At the r²SCAN level, Sr6In2P (P21/c) shows a magnetic moment per atom of 0.10 μB/atom. According to r²SCAN, Pt2MnGe (Cmcm) has a magnetic moment per atom of 1.07 μB/atom. At the r²SCAN level, Mn5P4 (I4/m) shows a magnetic moment per atom of 0.00 μB/atom. According to r²SCAN, Ni3Pt7Cu2 (Fmmm) has a magnetic moment per atom of 0.36 μB/atom. According to r2SCAN+U, CaFePuO6 (P-31c) has a magnetic moment per atom of 0.67 μB/atom. At the r2SCAN+U level, Fe(SO4)F (P-1) shows a magnetic moment per atom of 0.00 μB/atom. At the r2SCAN+U+rVV10 level, KNaCoCl4 (P21/m) shows a magnetic moment per atom of 0.00 μB/atom. According to r²SCAN, SrMnIrGe2 (I-4m2) has a magnetic moment per atom of 0.00 μB/atom.